monoclinic HfO2 in P21/c, defect pair of an O-site vacancy and a substitutional Mg impurity at the Hf site, ground-state configuration in each charge state by DD-r2SCAN (remark: not checked against measurements) => algebraically smallest eigenvalue of Pij, the elastic dipole tensor, in the 0 charge state (positive if the crystal expands) -6.7 eV, intermediate eigenvalue of the elastic dipole tensor in charge state 0 (positive for lattice expansion) -2.6 eV, highest principal component of the elastic dipole tensor, P_max (charge state 0, positive for expansion of the host) 1.6 eV